Simulation summary

r²SCAN on r²SCAN+rVV10 geometries predicts that a surface Ti atom (bonded to 6 O; 1.5 Å below the adsorbate-free surface's top heavy atom) beside intact adsorbed HfI4 on surface-hydroxylated anatase TiO2(001) (4.7 OH_t/nm²) (adsorbed at an areal density of 0.78/nm²) (remark: the real surface's full reconstruction is left out) has a Bader charge of Ti (ground state) of 2.33 e.